Simulation summary

Q: What does r2SCAN meta-GGA give for delafossite CuScO2 (R-3m)?
A: The crystallographic density Dx is 4.59 g/cm³, the decomposition energy ΔEd (compound minus competing phases) is 12 meV/atom and the cohesive energy (E_coh) is 5.99 eV atom⁻¹.